When an In atom (bonded to 6 O; to 5 O without the defect; 3.50 Å from the defect) at an O vacancy holding two H (charge +2; as one H on metal and a hydroxyl; the missing O was bonded to 2 Ga and 1 Zn; nearest metals Ga at 1.8 Å, Zn at 1.9 Å, Ga at 2.4 Å, In at 2.8 Å and Zn at 3.6 Å) in a-InGaZnO4 model prepared by cooling at 270 K/ps is calculated with LAK on r²SCAN geometries (remark: such values missed their lab check, which had only other elements; a learned potential made the glass; includes a lasting rearrangement of the glass), the quadrupole coupling C_Q of ¹¹⁵In is -278 MHz.
When an In atom (bonded to 5 O and 1 H; to 5 O without the defect; 1.99 Å from the defect) at an O vacancy holding one H (charge -1; as H on metal; the missing O was bonded to 4 In; nearest metals In at 2.2 Å, In at 2.4 Å, In at 2.5 Å, In at 2.6 Å and In at 2.6 Å) in amorphous In-Ga-Zn-O (In:Ga:Zn = 10:1:1) is calculated with r²SCAN (remark: such values missed their lab check, which had only other elements; a learned potential made the glass; it may ionize in a larger cell; metals trap two of the electrons, and in HSE06 such forms are almost never as stable as charge +1; the sign means little, as η is near 1), the quadrupole coupling C_Q of ¹¹⁵In is -153 MHz and the field-gradient asymmetry η is 0.90.